Calculated properties

With r2SCAN, we obtain for WIr2Zn (space group Pmmm) a theoretical band gap of 0.0 eV.